a free-standing (110) film of 8 cation layers cut from polar orthorhombic (Pca21) ZrO2, polar axis c, with 3 × (O replaced by 2 F) on each face per 37 Å² cell
functional: r²SCAN+rVV10
remark: not checked against measurements; it may have no barrier to the lower form; only metastable
mean bond distance from surface O to its 3 nearest-neighbor cations: 2.07 Å
average Bader charge of 3-fold coordinated surface O: -1.30 e